First-principles data

GeSiC (Imm2), (010) surface, 3.4 Å film by PBEsol → work function 3.7 eV
PdK2O2 (Immm), (010) surface, 5.3 Å thick film by PBEsol → work function 1.7 eV
rhombohedral trinickel disulfide, (0001) surface, 4.7 Å thick film by r2SCAN → work function 5.4 eV
BaCoNiAs2 (I-4m2), (100) surface, 6.1 Å film by PBEsol → work function 3.2 eV
TiGeSi (Fdd2), (100) surface, 6.2 Å thick film by r2SCAN → work function 4.1 eV
Pt2SiGe (Pmc2_1), (010) surface, 12.2 Å thick film by PBE → work function 4.6 eV
tin monoxide, As substitutional on O (As_O) in a sheet, with 12.5% arsenic by LDA → work function 4.7 eV
hcp lanthanum, (0001) surface, 8.9 Å thick film by r2SCAN → work function 3.1 eV; vs measured: La (phase not stated): work function = 3.3 eV (thermionic)